r²SCAN gives Nb incorporated on the Ni sublattice in intermetallic NiAl (space group Pm-3m, no. 221) (remark: not checked against measurements) a formation energy relative to that of Nb's most stable site (extreme Ni-rich limit, where a native defect costs no energy) of 2.28 eV, a formation energy relative to that of Nb's most stable site (extreme Al-rich limit, where a native defect costs no energy) of 0.22 eV and a formation energy relative to that of Nb's most stable site (chemical potentials midway between their two extremes) of 1.25 eV.